{"formula": "Al replacing Si at the Σ11 (113)[1-10] STGB in fluorite-structure NiSi2", "case": "one solute per 0.72 nm² of boundary area", "xc": "DFT-r2SCAN", "remark": "not checked against measurements", "Rice-Wang strengthening energy per solute atom (positive = strengthening, negative = embrittling), solute in its most stable site on either fracture surface [eV]": 0.42, "ΔW_sep (solute at its lowest-energy fracture-surface site) [J/m2]": 0.09, "E_seg^FS (substitutional in bulk NiSi2 → lowest-energy site on either fracture surface, negative = bound) [eV]": 0.55}
{"formula": "Ag at the Cu(111)/Ru(0001) coincidence interface", "case": "1 solute per 0.72 nm², 13:12 surface unit cell match, twist angle 16.1°, Ru strain -2.7% and -2.7%", "xc": "DFT-r2SCAN", "remark": "this method missed its lab check; an idealized interface, with no sites tried inside the Ru; the conductor would break within itself first", "Rice-Wang strengthening energy per solute atom (positive = strengthening, negative = embrittling), solute remaining on the Cu surface [eV]": -0.56, "areal change in interface separation energy caused by the solute, solute left on the Cu surface [J/m2]": -0.12}
{"formula": "F at the Mo Σ3 (111) symmetric tilt GB with [1-10] tilt axis (bcc)", "case": "one solute per 0.69 nm² of boundary area", "xc": "DFT-PBEsol", "remark": "only its sign in r2SCAN was checked against measurements", "Rice-Wang strengthening energy per solute atom (positive = strengthening, negative = embrittling), solute left at its as-cleaved site [eV]": -3.12}
{"formula": "interstitial C at the metastable form of the coincidence interface of C54 TiSi2(001) with N-terminated TiN(111)", "case": "interfacial area of 1.38 nm² per solute, 7:19 surface-cell matching, rotated 4.2°, strains of -3.1% and -3.6% applied to TiN, a the shortest and c the longest lattice axis", "xc": "DFT-PBEsol", "remark": "the same calculation in r2SCAN missed its lab check; an idealized interface, with no sites tried inside the TiN; the clean interface may be only metastable; the fracture surfaces are metastable; the conductor would break within itself first", "Δ(2γ_int) per solute atom in the Rice-Wang model, solute on the TiSi2 fracture surface (negative = embrittling) [eV]": -0.31}
{"formula": "P on the Si site at the (114)[1-10] symmetric tilt grain boundary in C11b WSi2", "case": "one solute per 0.82 nm² of boundary area", "xc": "DFT-r2SCAN", "remark": "not checked against measurements", "Rice-Wang strengthening energy per solute atom (positive = strengthening, negative = embrittling), solute in its most stable site on either fracture surface [eV]": -0.82, "ΔW_sep (solute at its lowest-energy fracture-surface site) [J/m2]": -0.16, "E_seg^FS (substitutional in bulk WSi2 → lowest-energy site on either fracture surface, negative = bound) [eV]": -1.48}
{"formula": "C interstitial located at the Sigma 9 (221)[1-10] symmetric tilt boundary in NiAl of CsCl type", "case": "one solute per 0.74 nm² of boundary area", "xc": "RPBE", "remark": "not checked against measurements; the cut leaves faces that lie above the crystal's plain ones", "Rice-Wang strengthening energy per solute atom (positive = strengthening, negative = embrittling), solute in its most stable site on either fracture surface [eV]": -1.17}
{"formula": "B at the Σ7 [-111] symmetric tilt boundary with a (321) boundary plane in bcc W", "case": "one solute per 0.94 nm² of boundary area", "xc": "RPBE", "remark": "only its sign in r2SCAN was checked against measurements", "Rice-Wang strengthening energy per solute atom (positive = strengthening, negative = embrittling), solute in its most stable site on either fracture surface [eV]": 0.77}
{"formula": "N at the coincidence interface of Ir(111) with N-terminated WC-type TaN(0001)", "case": "solute coverage 1 atom per 1.02 nm², 16:13 coincidence cell, 13.9° rotation, TaN strained 2.7% and 2.7%", "xc": "DFT-r2SCAN", "remark": "this method missed its lab check; an idealized interface, with no sites tried inside the TaN; the fracture surfaces are metastable", "Δ(2γ_int) per solute atom in the Rice-Wang model, solute on the TaN fracture surface (negative = embrittling) [eV]": -0.26, "ΔW_sep (solute on the TaN fracture surface) [J/m2]": -0.04}
{"formula": "cobalt at the coincidence-site-lattice interface between copper (111) and tantalum-terminated rock-salt TaN(111)", "case": "solute coverage 1 atom per 0.72 nm², 13:9 coincidence cell, 13.9° rotation, TaN strained -2.3% and -2.3%", "xc": "RPBE", "remark": "the same calculation in r2SCAN missed its lab check; an idealized interface, with no sites tried inside the TaN; the partner has distorted; the conductor would break within itself first", "Rice-Wang strengthening energy per solute atom (positive = strengthening, negative = embrittling), solute remaining on the Cu surface [eV]": 0.39}
{"formula": "O in an interstitial site at the coincidence boundary between WSi2(110) (tetragonal) and SiC(111) (3C polytype, Si-terminated)", "case": "solute coverage 1 atom per 0.71 nm², 4:9 coincidence cell, 0.2° rotation, SiC strained -1.7% and -2.5%", "xc": "DFT-PBEsol", "remark": "the same calculation in r2SCAN missed its lab check; an idealized interface, with no sites tried inside the SiC", "Δ(2γ_int) per solute atom in the Rice-Wang model, solute on the WSi2 fracture surface (negative = embrittling) [eV]": -0.45}
{"formula": "Pd-doped Σ3 (112)[1-10] symmetric tilt grain boundary of fcc Cu", "case": "one solute per 0.63 nm² of boundary area", "xc": "DFT-r2SCAN", "remark": "only its sign was checked against measurements", "Rice-Wang strengthening energy per solute atom (positive = strengthening, negative = embrittling), solute in its most stable site on either fracture surface [eV]": 0.00, "ΔW_sep (solute at its lowest-energy fracture-surface site) [J/m2]": 0.00}
{"formula": "C at the coincidence interface of Ru(0001) with Ta-terminated WC-type TaN(0001)", "case": "one solute atom per 1.01 nm², matched at 16:13 surface cells, rotated by 13.9°, TaN strained by 2.2% and 2.2%", "xc": "RPBE", "remark": "the same calculation in r2SCAN missed its lab check; an idealized interface, with no sites tried inside the TaN; the conductor would break within itself first", "Δ(2γ_int) per solute atom in the Rice-Wang model, solute on the TaN fracture surface (negative = embrittling) [eV]": -0.10}